First-principles data

Within r²SCAN ΔSCF on r²SCAN+rVV10 geometries, a Sb atom (in BrHOSb; bonded to O and Br, and to O of the surface) of the adsorbed product of the step O-SbBr2* + H2O → O-SbBr(OH)* + HBr (earlier: SbBr3 binds at O-H and loses Br as HBr) on SiO2(101) (α-cristobalite, single SiOH: 4.9 nm⁻²) (at a coverage of 0.61/nm²) (remark: not checked against measurements; the product may have lower forms; less sure, as electrons probably drifted into a level that the hole pulls down) is found to have a Sb 3d5/2 chemical shift referenced to the antimony atom bonded to 3 Br in the free SbBr3 molecule of -0.19 eV and an electronic relaxation part of the antimony 3d5/2 XPS shift, referenced to Sb attached to 3 Br in SbBr3 vapour of -0.23 eV.